We ran RPBE//rev-vdW-DF2 on the reaction H2* → 2 H* on Ru(10-15) precovered with 1.2 cymene per nm² (1.69 nm² cell, cymene: p-cymene) (remark: the clean surface's value is doubtful; the clean surface's cell may differ in width) and found that its ETS(covered) − ETS(clean), both relative to the gas phase is -0.13 eV.

When the reaction TiCpCl3* → TiCpCl2* + Cl* on Al-terminated Al3Ti(110) precovered with 17.1 H per nm² (surface cell area 1.4 nm²) is calculated with RPBE//rev-vdW-DF2 (remark: the layer rearranges into a higher form than its reference, and a lower one may exist; the search may have missed a lower arrangement of the layer; it binds differently on the clean surface), the ETS(covered) − ETS(clean), both relative to the gas phase is -0.11 eV.

When the reaction Ir(cod)(Cp)* + O* → Ir(cyclo[CCHCHCHCH])(cod)* + OH* on Ir(211) precovered with 7.7 O per nm² (1.82 nm² cell, cod: 1,5-cyclooctadiene) is calculated with optB88-vdW//rev-vdW-DF2 (remark: the same calculation in rev-vdW-DF2 missed its lab check on clean surfaces' barriers; the barrier may be too low, as DFT didn't follow the whole path; the clean surface was searched harder than the layer; it binds differently on the clean surface; the clean surface's cell may differ in width), the ETS(covered) − ETS(clean), both relative to the gas phase is 2.14 eV.

We ran r²SCAN+rVV10//rev-vdW-DF2 on SiH3Cl(ads) → SiH3(ads) + Cl(ads) on Si-terminated tetragonal WSi2(112), CO-precovered at 9.6 nm⁻² (surface cell area 1.24 nm²) (remark: the same calculation in rev-vdW-DF2 missed its lab check on clean surfaces' barriers; the layer has a lower arrangement that the search missed; the surface itself rearranges; counts from the reactant's rearranged layer; the top may be too high, as its layer is in a higher form than the reactant's; the search may have missed a lower arrangement of the layer; may include a further rebuilding of the surface; the layer is metastable; it binds differently on the clean surface) and found that its ETS(covered) − ETS(clean), both relative to the gas phase is 0.94 eV.

We ran optB88-vdW//rev-vdW-DF2 on the reaction NiCp2* → Ni(Cp)* + (Cp)* on Ni/Si-terminated NiSi(111) precovered with 2.6 N(CH3)2 per nm² (surface cell area 1.54 nm²) (remark: the same calculation in rev-vdW-DF2 missed its lab check on clean surfaces' barriers; only an estimate, as no saddle converged; the clean surface's value is doubtful) and found that its ETS(covered) − ETS(clean), both relative to the gas phase is 0.59 eV.

We ran r²SCAN+rVV10//rev-vdW-DF2 on the elementary step SiH3N(CH3)2* → SiH2N(CH3)2* + H* on the Si termination of NbSi2(10-12) at 6.5 nm⁻² Br precoverage (surface cell area 1.53 nm²) (remark: the same calculation in rev-vdW-DF2 missed its lab check on clean surfaces' barriers; the surface itself rearranges; the layer rearranges into a higher form than its reference, and a lower one may exist; getting through the layer probably has a higher barrier; it binds differently on the clean surface) and found that its ETS(covered) − ETS(clean), both relative to the gas phase is 1.89 eV.

When the reaction Ni(dmap)2* → Ni(CH3N(CH3)CH2C(CH3)O)(dmap)* + H* on Al/Ni-terminated NiAl(110) precovered with 4.9 C2H5 per nm² (1.64 nm² cell, dmap: 1-dimethylamino-2-propoxide) is calculated with optB88-vdW//rev-vdW-DF2 (remark: the same calculation in rev-vdW-DF2 missed its lab check on clean surfaces' barriers; the barrier may be too high, as the path starts above the reactants' lowest state; it binds differently on the clean surface), the ETS(covered) − ETS(clean), both relative to the gas phase is 0.97 eV.

We ran RPBE//rev-vdW-DF2 on SiH2Cl2* ⟶ SiHCl2* + H* on a 3.4 nm⁻² EtCp-precovered, Si-terminated CoSi2(111) surface (surface cell area 1.49 nm²) (remark: the layer has a lower arrangement that the search missed; the barrier may be too high, as the path starts above the reactants' lowest state; DFT didn't follow the whole path; the clean surface's cell may differ in width; the clean surface's value is doubtful) and found that its ETS(covered) − ETS(clean), both relative to the gas phase is 0.52 eV.

We ran r²SCAN+rVV10//rev-vdW-DF2 on the reaction Si3H8* → SiH3SiHSiH3* + H* on Si-terminated NiSi2(111) precovered with 1.7 PF3 per nm² (surface cell area 1.15 nm²) (remark: the same calculation in rev-vdW-DF2 missed its lab check on clean surfaces' barriers; it binds differently on the clean surface) and found that its ETS(covered) − ETS(clean), both relative to the gas phase is -0.01 eV.

We ran optB88-vdW//rev-vdW-DF2 on the reaction H2O2* → OOH* + H* on Mo(110) precovered with 2.7 CH2CHCH2 per nm² (1.12 nm² cell) (remark: the same calculation in rev-vdW-DF2 missed its lab check on clean surfaces' barriers; only an estimate, as no saddle converged; a reactant or product has no intact minimum; the clean surface's value is doubtful) and found that its ETS(covered) − ETS(clean), both relative to the gas phase is 0.33 eV.

When SiH3CH3(ads) → SiH2CH3(ads) + H(ads) on TiSi2(111) (C54 phase, Si termination, Br precoverage 8.8 nm⁻²) (surface cell area 1.36 nm²) is calculated with r²SCAN+rVV10//rev-vdW-DF2 (remark: the same calculation in rev-vdW-DF2 missed its lab check on clean surfaces' barriers; the layer has a lower arrangement that the search missed; the surface itself rearranges; the search may have missed a lower arrangement of the layer; may include a further rebuilding of the surface; the layer is metastable; it binds differently on the clean surface; the clean surface's value is doubtful), the ETS(covered) − ETS(clean), both relative to the gas phase is 1.23 eV.

When the reaction AlCl3* → AlCl2* + Cl* on Al-terminated RuAl(100) precovered with 5.6 Cl per nm² (1.07 nm² cell) is calculated with rev-vdW-DF2 (remark: this method missed its lab check on clean surfaces' barriers; the saddle has no imaginary mode on a rigid slab; the search may have missed a lower arrangement of the layer; the clean surface's value is doubtful), the ETS(covered) − ETS(clean), both relative to the gas phase is 0.49 eV.

When the reaction SiH2I2* → SiHI2* + H* on Si-terminated tetragonal MoSi2(112) precovered with 6.5 Br per nm² (1.24 nm² cell) is calculated with rev-vdW-DF2 (remark: this method missed its lab check on clean surfaces' barriers; the layer has a lower arrangement that the search missed; the surface itself rearranges; the layer rearranges into a higher form than its reference, and a lower one may exist; it binds differently on the clean surface), the ETS(covered) − ETS(clean), both relative to the gas phase is 1.50 eV.

When the splitting of surface-bound CH3CHCH2 into surface-bound CH2CHCH2 and H on the Al/Rh-terminated (110) face of RhAl already carrying 5.9 Al(CH3) adsorbates per square nanometer (surface cell area 1.01 nm²) is calculated with optB88-vdW//rev-vdW-DF2 (remark: the same calculation in rev-vdW-DF2 missed its lab check on clean surfaces' barriers; the layer rearranges into a higher form than its reference, and a lower one may exist; it binds differently on the clean surface), the ETS(covered) − ETS(clean), both relative to the gas phase is 2.58 eV.

We ran rev-vdW-DF2 on the reaction RhH(CO)4* → Rh(CO)4* + H* on Rh(111) precovered with 6.0 CO per nm² (1.01 nm² cell) (remark: this method missed its lab check on clean surfaces' barriers; the layer rearranges into a higher form than its reference, and a lower one may exist; the clean surface was searched harder than the layer; it binds differently on the clean surface; the clean surface's value is doubtful) and found that its ETS(covered) − ETS(clean), both relative to the gas phase is 0.71 eV.

We ran optB88-vdW//rev-vdW-DF2 on the reaction Cu(P(CH3)3)(Cp)* → Cu(cyclo[CCHCHCHCH])(P(CH3)3)* + H* on Al-terminated θ-CuAl2(001) precovered with 6.0 C2H5 per nm² (surface cell area 1.83 nm²) (remark: the same calculation in rev-vdW-DF2 missed its lab check on clean surfaces' barriers; the barrier may be too high, as the path starts above the reactants' lowest state; the surface itself rearranges; the layer rearranges into a higher form than its reference, and a lower one may exist; the search may have missed a lower arrangement of the layer; it binds differently on the clean surface) and found that its ETS(covered) − ETS(clean), both relative to the gas phase is 3.13 eV.

When the reaction SiH3N(CH3)2* → SiH2N(CH3)2* + H* on Ru/Si-terminated CsCl-type RuSi(110) precovered with 12.3 F per nm² (0.97 nm² cell) is calculated with rev-vdW-DF2 (remark: this method missed its lab check on clean surfaces' barriers; the layer has a lower arrangement that the search missed; the surface itself rearranges; counts from the reactant's rearranged layer; may include a further rebuilding of the surface), the ETS(covered) − ETS(clean), both relative to the gas phase is 1.00 eV.

We ran RPBE//rev-vdW-DF2 on the elementary step AlH(CH3)2* → Al(CH3)2* + H* on Al3Sc(111) (Al/Sc termination, I precoverage 5.2 nm⁻²) (surface cell area 1.16 nm²) (remark: it binds differently on the clean surface) and found that its ETS(covered) − ETS(clean), both relative to the gas phase is 0.82 eV.

When the SiH3CH3* → SiH2CH3* + H* step on Co/Si-terminated CoSi(100) carrying 0.6 preadsorbed 1,4-diisopropyl-1,4-diazabutadiene (iPr-dad) ligands per nm² (1.56 nm² cell, iPr-dad: 1,4-diisopropyl-1,4-diazabutadiene) is calculated with r²SCAN+rVV10//rev-vdW-DF2 (remark: the same calculation in rev-vdW-DF2 missed its lab check on clean surfaces' barriers; the slab's lower magnetic state isn't used; the clean surface's value is doubtful; the clean surface's cell may differ in width), the ETS(covered) − ETS(clean), both relative to the gas phase is 0.05 eV.

When SiH3CH3* scission to SiH2CH3* + H* on Si-terminated PtSi (011) (axis convention b < a < c) precovered by 7.6 F nm⁻² (surface cell area 1.58 nm²) is calculated with RPBE//rev-vdW-DF2 (remark: the layer has a lower arrangement that the search missed; the saddle has no imaginary mode on a rigid slab; the surface itself rearranges; counts from the reactant's rearranged layer; the top may be too high, as its layer is in a higher form than the reactant's; may include a further rebuilding of the surface; it binds differently on the clean surface), the ETS(covered) − ETS(clean), both relative to the gas phase is 0.43 eV.